rev-vdW-DF2 gives one substitutional germanium atom on the titanium sublattice 0.6 Å beneath the Si/Ti-terminated (131) facet of TiSi₂ in the C54 structure (axes a < b < c, Ge relaxes off the site) a height of Ge relative to the top atomic plane of the clean surface of 1.18 angstrom, an off-centre displacement of the germanium atom of 2.07 angstrom, a d_min(Ge–Si) of 2.54 angstrom, a d_min(Ge–Ti) of 2.66 angstrom, a Ge Bader charge of -0.13 e and a Δr_max (host atoms) of 0.45 angstrom.